Computed values

- Rh (space group Fm-3m), Mn_Rh-O_i pair, 4.19 Å pair in a 108-site cell, 1 host atom common to both first shells, O–Rh coordination number 4: r²SCAN Mn site moment, m(Mn) 3.66 Bohr magnetons, O site moment, m(O) 0.01 Bohr magnetons
- TaB2 (space group P6/mmm), Mn migration by the vacancy mechanism, on Ta's site, paired with a vacancy of Ta: PBEsol on r2SCAN geometries Mn magnetic moment at the saddle point 1.06 Bohr magnetons
- Ru (space group P63/mmc), pair of substitutional manganese atoms on the Ru sublattice, 96-site cell, d = 4.25 Å (sites 4.27 Å apart), 3 host neighbours in common, FM-aligned moments: r²SCAN (remark: the functionals find different magnetic states; this functional magnetizes the host in some of these cells, perhaps spuriously) Mn site moment, m(Mn) 3.16 Bohr magnetons
- TiB2 (space group P6/mmm), Mn on B's site: optB86b-vdW on r2SCAN geometries Mn site moment, m(Mn) 1.29 Bohr magnetons